{"formula": "alpha-quartz SiO2", "sg": "P3221", "case": "vacancy of O next to a vacancy of Si", "xc": "HSE", "metastable (+/0) defect level above the top of the valence band [eV]": 1.21, "metastable (+/0) defect level below the bottom of the conduction band [eV]": 6.57}
{"formula": "hafnon (HfSiO4)", "case": "complex of a P substitutional on Si and a P substitutional on Si", "xc": "PBE0", "remark": "some electrons of P_Si–P_Si(-4) may be the host's own; P_Si–P_Si(-4) may not be converged; some electrons of P_Si(-3) may be the host's own", "E_bind for (P_Si–P_Si)[4-] from P_Si[3-] + P_Si[-] (positive = bound) [eV]": -0.28}
{"formula": "zinc-blende InP", "case": "complex of an O substitutional on P and a Se substitutional on P", "xc": "HSE", "remark": "the host may rearrange around O_P–Se_P(0)", "(2+/0) defect level above the top of the valence band [eV]": 0.89, "(2+/0) defect level below the bottom of the conduction band [eV]": 0.47}
{"formula": "MgxNi1−xS (x = 0.75)", "sg": "Fm-3m, No. 225", "case": "random alloy", "xc": "r²SCAN", "average sphere-integrated spin moment magnitude per Ni atom [Bohr magnetons]": 1.46}
{"formula": "C1 Co1 Mn1 Si2 Y2", "sg": "Cm, No. 8", "case": "(100) surface plane, Y-terminated, with C, Y and Si beneath", "xc": "r²SCAN", "E_vac − EF [eV]": 2.78}
{"formula": "Hg2 S3 Zn1", "sg": "Cmc2_1, No. 36", "case": "(100) surface plane, HgS-terminated, with ZnS beneath", "xc": "r²SCAN", "directionally averaged tensile surface stress [N/m]": 0.2}
{"formula": "Li8 Nb7 O24 Ta1", "sg": "R3, No. 146", "case": "Li-on-Ta antisite, at the defect's most favorable μ limit", "xc": "r2SCAN with HSE06 band edges", "formation energy (EF = Eg/2) [eV]": 3.40}
{"formula": "TiTaO4", "sg": "Cmmm", "case": "(100) surface, ending in O over TiTaO2", "xc": "r²SCAN", "E_vac − EF [eV]": 4.36}